Computed values

## baddeleyite-type hafnium dioxide, pair made of a substitutional F impurity at the O site and a substitutional Zr impurity at the Hf site, q = -1, 3-fold coordinated O site, host O–Hf bond lengths 2.04–2.14 Å
r2SCAN results
Bader atomic charge at a single O site (distance to defect centre: 2.0 Å): -1.31 e
Bader atomic charge at a single O site (distance to defect centre: 2.2 Å): -1.30 e
mean QTAIM charge q(O) of 2 atoms 2.4 Å from the centre of the defect: -1.36 e
Bader atomic charge at a single Hf site (distance to defect centre: 2.7 Å): 2.63 e
O QTAIM charge (single atom, 3.1 Å from the defect centre, lower-valued of 2 site types there): -1.36 e
Bader charge on a single O atom at 3.1 Å from the defect centre, the higher of 2 distinct values there: -1.30 e